Computed values

| crystal | space group | method | mean distance from the Pd site to its 6 nearest neighbours [Å] |
|---|---|---|---|
| TiPdTe4 | P2/m | rVV10 | 2.777 |